Simulation summary

* gallium nitride, vacancy–Sc complex (V_Ga–Sc_Ga), charge 0, spin 3/2, about Cs symmetry, nucleus: Ga with 4 N at 1.93 to 1.95 Å, 3.89 Å from the atom with the most spin: r2SCAN on HSE06 geometries (remark: the isotropic part lacks core polarization; in a test radical the isotropic part was over 25% off the all-electron value) isotropic hyperfine parameter a(⁶⁹Ga) -32.7 MHz, ⁶⁹Ga anisotropic hyperfine parameter b (A∥ = a + 2b) 1.08 MHz